Computed values

Task: estimate the DFT-r2SCAN result for trigonal MgO8Si2Sr3 (P-3m1) (remark: has imaginary modes).
Answer: high-frequency dielectric constant 3.07, refr. index 1.75, double refraction 0.043, reflectance in the transparent region below the gap 0.075, optical polarizability 17.4 Å³ per formula unit and highest polar longitudinal optical phonon frequency 1117 cm⁻¹

Q: What does DFT-HSE06 give for monoclinic Sr3CaSn4O12 (strontium calcium tin oxide) (Pm)?
A: The high-frequency dielectric constant is 3.80, the refr. index is 1.95, the double refraction is 0.006, the reflectance in the transparent region below the gap is 0.104 and the optical polarizability is 30.1 Å³ per formula unit.